Calculated properties

We ran MACE-MPA-0 (machine-learned potential) on Nb2WMo3S6Se6 (space group P-62m) (remark: doubtful: it includes the strain energy of another functional's geometry) and found that its E_mix (ref. WMoS2Se2 and NbMoS2Se2, both P-6m2) is -6.113 meV atom⁻¹.